Computed values

c-Si, point defect Osᵢ, charge +1, spin 1/2, about D2d symmetry, nucleus: Os with 10 Si at 2.45 to 2.75 Å, part of the defect and with the most spin by r2SCAN on HSE06 geometries (remark: transition-metal guests' couplings missed their lab check; sensitive to the k-mesh; the orbital term is left out, and may be large; the isotropic part lacks core polarization; in a test radical the isotropic part was over 25% off the all-electron value) → b(¹⁸⁹Os) (with A∥ = a + 2b) 28.6 MHz
ZnGaInO₄ (P2/m), point defect Os_Ga, Ga and Zn ordered in rows, charge +3, spin 1, about Cs symmetry, nucleus: Os with 5 O at 1.76 to 2.06 Å, part of the defect and with the most spin by DD-PBE0 on HSE06 geometries (remark: transition-metal guests' couplings missed their lab check; the orbital term is left out, and may be large; the isotropic part lacks core polarization) → b(¹⁸⁹Os) (with A∥ = a + 2b) 37.4 MHz